{"compound": "tetragonal K₂PtBr₆", "space_group": "I4/m, No. 87", "method": "HSE06 with spin-orbit coupling", "HSE06 direct–fundamental gap difference including SOC [eV]": 0.11, "E_g(HSE06) − E_g(HSE06+SOC) [eV]": 0.08}
{"compound": "rhombohedral KCu(NO₃)₂", "space_group": "R3̄, No. 148", "method": "DFT-r2SCAN", "density [g/cc]": 2.93, "formation energy with respect to competing phases [meV per atom]": 102, "cohesive energy (E_coh) [eV/atom]": 3.79}
{"compound": "rhombohedral Lu₂Po₂Te", "space_group": "R3̄m, No. 166", "method": "HSE06+D3", "theoretical band gap [eV]": 0.83}
{"compound": "cubic Ba₂AsCl", "space_group": "Fd3̄m, No. 227", "method": "r2SCAN+rVV10", "ΔH_f [eV/atom]": -2.03}